Computed values

According to PBEsol ΔSCF on HSE06 geometries, a Ga atom (bonded to 3 N at 1.86 to 1.87 Å; 2.4 Å from the defect's centre; 0.8 Å into the GaN from the interface at the Ga face (0001) of GaN) at an N vacancy (charge +3; 1.6 Å into the GaN from the interface at the Ga face (0001) of GaN) in a stack of Al$_{0.25}$Ga$_{0.75}$N/GaN(0001) with the Al$_{0.25}$Ga$_{0.75}$N coherently strained to the substrate (remark: atoms' shifts narrowly missed their lab check; one small model of the interface; the alloy is an ordered stand-in; a final state kept from drawing electrons into an empty level) has a ΔE$_{B}$(Ga 2p) with respect to the mean E$_{B}$ inside the GaN without the defect of 1.76 eV, a Ga 2p initial-state shift with respect to the average binding energy in the interior of the GaN without the defect of 1.99 eV and a core-hole screening term in the gallium 2p photoemission shift from the mean line inside the GaN before the defect is introduced of -0.23 eV.
According to r2SCAN ΔSCF, a Ga atom (with a share of the trapped electrons; neighbours O at 1.86, 1.93 and 1.93 Å; nearest metal Ga at 2.45 Å; 2.62 Å from the defect) at interstitial H (charge -1; as a hydroxyl; nearest metals Zn at 2.5 Å, In at 2.6 Å, In at 2.6 Å, Ga at 2.6 Å and In at 2.9 Å) in In-Ga-Zn oxide (amorphous, 3:1:1 metal atomic ratio) (remark: not checked against measurements; a learned potential made the glass; metals trap two of the electrons, and in HSE06 such forms are almost never as stable as charge +1; includes a lasting rearrangement of the glass; without the cell's charged background, about 0.2 eV higher per unit of positive charge) has a ΔE$_{B}$(Ga 2p) with respect to the pristine-film Ga average of -0.48 eV.
At the r2SCAN ΔSCF level, a Ga atom (neighbours O at 1.85, 1.89, 2.00 and 2.04 Å; H at 1.60 Å; nearest metal Ga at 2.92 Å; 1.6 Å from the defect) at an O vacancy with one H 4.1 Å away (charge +1; as H on metal; the missing O was bonded to 3 Ga; the metals nearest to the vacant site are Ga at 2.2 Å, Ga at 2.6 Å, Ga at 2.9 Å, Ga at 3.1 Å and Ga at 3.1 Å) in a-InGaO (In:Ga = 1:5) (remark: not checked against measurements; a learned potential made the glass; without the cell's charged background, about 0.2 eV higher per unit of positive charge) shows a ΔE$_{B}$(Ga 2p) with respect to the pristine-film Ga average of -0.25 eV.
According to r2SCAN ΔSCF, a Ga atom (neighbours O at 1.81, 1.86 and 1.87 Å; H at 1.63 Å; nearest metal Ga at 2.95 Å; 1.63 Å from the defect) at an O vacancy holding one H (charge +1; as H on metal; the missing O was bonded to 3 Ga and 1 Zn; nearest metals Ga at 1.8 Å, Ga at 2.0 Å, Ga at 2.4 Å, Zn at 2.6 Å and Ga at 3.6 Å) in amorphous In-Ga-Zn oxide (In:Ga:Zn = 1:4:1) (remark: not checked against measurements; a learned potential made the glass; without the cell's charged background, about 0.2 eV higher per unit of positive charge) has a ΔE$_{B}$(Ga 2p) with respect to the pristine-film Ga average of 0.05 eV.
According to HSE06 ΔSCF on r2SCAN geometries, a Ga atom (with a share of the trapped electrons; neighbours O at 1.88, 1.90 and 1.95 Å; nearest metal In at 2.61 Å; 2.33 Å from the defect) at interstitial H (charge -1; as a hydroxyl; nearest metals Ga at 2.3 Å, In at 2.4 Å, Ga at 2.6 Å, In at 2.6 Å and In at 3.4 Å) in a-InGaO (In:Ga = 3:1) (remark: not checked against measurements; a learned potential made the glass; it may ionize in a larger cell; metals trap two of the electrons, and in HSE06 such forms are almost never as stable as charge +1; without the cell's charged background, about 0.2 eV higher per unit of positive charge) has a ΔE$_{B}$(Ga 2p) with respect to the pristine-film Ga average of -0.60 eV.
At the HSE06 ΔSCF on r2SCAN geometries level, a Ga atom (neighbours O at 1.82, 1.83, 1.88 and 1.96 Å; nearest metal Zn at 2.91 Å; 2.09 Å from the defect) at an O vacancy (charge +2; the missing O was bonded to 2 In and 1 Ga; nearest metals In at 2.0 Å, Ga at 2.1 Å, Ga at 2.5 Å, In at 2.7 Å and Ga at 3.3 Å) in amorphous InGaZnO4 (cooled at 3 K/ps) (remark: not checked against measurements; a learned potential made the glass; without the cell's charged background, about 0.2 eV higher per unit of positive charge) shows a ΔE$_{B}$(Ga 2p) with respect to the pristine-film Ga average of 0.15 eV.
According to LAK ΔSCF on r2SCAN geometries, a Ga atom (with a share of the trapped electrons; neighbours O at 1.85, 1.94 and 2.00 Å; nearest metal Ga at 2.47 Å; 0.93 Å from the defect) at an O vacancy (charge 0; the missing O was bonded to 2 Ga and 1 Zn; nearest metals Ga at 0.9 Å, Ga at 2.0 Å, Zn at 2.2 Å, Zn at 2.9 Å and Ga at 3.2 Å) in In-Ga-Zn oxide (amorphous, 2:3:1 metal atomic ratio) (remark: not checked against measurements; a learned potential made the glass; includes a lasting rearrangement of the glass) has a ΔE$_{B}$(Ga 2p) with respect to the pristine-film Ga average of -0.08 eV.
At the r2SCAN ΔSCF level, a Ga atom (with a share of the trapped electrons; neighbours O at 1.84, 1.97 and 1.98 Å; nearest metal Ga at 2.41 Å; 3.88 Å from the defect) at interstitial H (charge -1; as a hydroxyl; nearest metals Ga at 2.4 Å, Ga at 2.6 Å, Ga at 2.7 Å, Zn at 3.0 Å and Ga at 3.2 Å) in a-GaZnO (Ga:Zn = 5:1) (remark: not checked against measurements; a learned potential made the glass; metals trap two of the electrons; without the cell's charged background, about 0.2 eV higher per unit of positive charge) shows a ΔE$_{B}$(Ga 2p) with respect to the pristine-film Ga average of -0.49 eV.
According to PBEsol ΔSCF on r2SCAN geometries, Zn on Ga's site next to a vacancy of As in zinc-blende GaAs (F-43m) (charge 0, atom: Ga with 3 As at 2.50 to 2.62 Å and 1 Ga at 2.98 Å, 2.0 Å from the defect) (remark: such values missed their lab check, which had only other elements; one k-point can split like atoms by about 0.3 eV) has a Ga 2p XPS chemical shift relative to the defect-free host of -0.17 eV.
According to LAK ΔSCF on r2SCAN geometries, a Ga atom (with a share of the trapped electrons; neighbours O at 1.91, 1.98, 2.08 and 2.10 Å; nearest metal In at 2.75 Å; 1.63 Å from the defect) at an O vacancy holding one H (charge -1; as H on metal; the missing O was bonded to 1 In and 2 Ga; nearest metals Ga at 1.6 Å, In at 1.7 Å, Ga at 2.1 Å, Ga at 3.2 Å and Ga at 3.8 Å) in a-InGaO (In:Ga = 1:2) (remark: not checked against measurements; a learned potential made the glass; metals trap two of the electrons, and in HSE06 such forms are almost never as stable as charge +1; without the cell's charged background, about 0.2 eV higher per unit of positive charge) has a ΔE$_{B}$(Ga 2p) with respect to the pristine-film Ga average of -0.28 eV.
According to r2SCAN ΔSCF, V$_\text{Ga}$-V$_\text{P}$ in zinc-blende GaP (charge 0, atom: Ga with 3 P at 2.29 to 2.31 Å, 2.9 Å from the defect) (remark: such values missed their lab check, which had only other elements; one k-point can split like atoms by about 0.3 eV; less sure, as charge may have moved towards the hole) has a Ga 2p XPS chemical shift relative to the defect-free host of 0.70 eV and a final-state term of the Ga 2p CLS (referenced to the defect-free bulk) of -0.08 eV.
At the r2SCAN ΔSCF level, Ga$_\text{Ge}$-F$_\text{i}$ in Ge-I (at the measured lattice, charge 0, atom: Ga with 1 F at 1.93 Å and 3 Ge at 2.39 to 2.40 Å, part of the defect) (remark: such values missed their lab check, which had only other elements; one k-point can split like atoms by about 0.3 eV) shows a Ga 2p binding energy minus that of gallium substituting for germanium in charge state -1 of 0.71 eV, an initial-state contribution to the Ga 2p core-level shift relative to substitutional Ga on the Ge site in charge state -1 of 0.44 eV and a core-hole screening contribution to the Ga 2p binding-energy shift with respect to substitutional Ga_Ge with charge -1 of 0.27 eV.
At the HSE06 ΔSCF level, a Ga atom (bonded to 3 N at 1.93 to 1.97 Å; 1.9 Å from the defect's centre; 1.7 Å into the GaN from the interface at the N face (000-1) of GaN) at an N vacancy (charge +1; 0.9 Å into the GaN from the interface at the N face (000-1) of GaN) in a stack of Al2O3 on GaN(0001) (remark: atoms' shifts narrowly missed their lab check; one small model of the interface; the glass has partly ordered) shows a ΔE$_{B}$(Ga 2p) with respect to the mean E$_{B}$ inside the GaN without the defect of 0.52 eV.
According to HSE06 ΔSCF on r2SCAN geometries, a Ga atom (neighbours O at 1.84, 1.86 and 1.87 Å; H at 1.52 Å; nearest metal Ga at 3.18 Å; 1.52 Å from the defect) at an O vacancy holding two H (charge 0; as two H on metals; the missing O was bonded to 3 Ga; nearest metals Ga at 1.9 Å, Ga at 2.2 Å, Ga at 2.6 Å, Ga at 2.7 Å and Ga at 2.9 Å) in amorphous Ga2O3 (remark: not checked against measurements; a learned potential made the glass) has a ΔE$_{B}$(Ga 2p) with respect to the pristine-film Ga average of -0.65 eV.
According to r2SCAN ΔSCF on HSE06 geometries, a Ga atom (bonded to 4 O at 1.82 to 1.92 Å; 2.3 Å from the defect's centre; 1.2 Å into the amorphous InGaZnO4 from the interface) at an O vacancy with added H and F (charge +2; 0.6 Å into the amorphous InGaZnO4 from the interface) in a stack of amorphous Al$_{2}$O$_{3}$/amorphous InGaZnO$_{4}$ heterostructure (remark: atoms' shifts narrowly missed their lab check; one small model of the interface; includes a wider rearrangement of the stack; an unsure alignment) has an E$_{B}$ − ⟨E$_{B}$⟩ for Ga 2p (average taken inside the amorphous InGaZnO$_{4}$ without the defect) of 0.81 eV.
At the r2SCAN ΔSCF level, a Ga atom (neighbours O at 1.83, 1.89 and 1.90 Å; H at 1.53 Å; nearest metal Ga at 2.88 Å; 1.53 Å from the defect) at interstitial H (charge -1; as H on metal; nearest metals Ga at 1.5 Å, In at 2.5 Å, Ga at 2.6 Å, Ga at 3.1 Å and In at 3.4 Å) in a-InGaO (In:Ga = 2:1) (remark: not checked against measurements; a learned potential made the glass; usually not the lowest form at this charge; includes a lasting rearrangement of the glass; without the cell's charged background, about 0.2 eV higher per unit of positive charge) shows a ΔE$_{B}$(Ga 2p) with respect to the pristine-film Ga average of 0.00 eV.